Simulation summary

Formula & System & Functional & Remark & Molecular adsorption energy (negative if bound) [eV] \\
\hline
amorphous SiO$_{2}$ surface with an OH density of 4.1 nm⁻² & Mo(CO)6 adsorbed on a full inhibitor layer of HCOOH (bound by HCOOH + OH* → CHO2* + H2O; 4.1 per nm²), less one molecule per cell,, surface cell area 1.45 nm² & optB88-vdW//r²SCAN+rVV10 & not checked against measurements; one patch of a glass that a learned potential made; the slab has a lower form & -1.04 \\